r²SCAN on HSE06 geometries gives the (C_O–F_O) defect complex in hafnium oxide HfO2 (Pca2_1, orthorhombic) (charge +2, spin 1/2, on the O site with 3 Hf at a mean 2.10 Å and the O site with 3 Hf at a mean 2.10 Å, about C1 symmetry, nucleus: Hf with 6 O at 2.09 to 2.30 Å and 1 C at 2.23 Å, 2.23 Å from the atom with the most spin) (remark: the electron may be partly the host's own; the isotropic part lacks core polarization) a ¹⁷⁷Hf Fermi contact hyperfine interaction of 26.5 MHz and an axial part (A∥ − A_iso)/2 of the ¹⁷⁷Hf hyperfine tensor of 7.28 MHz.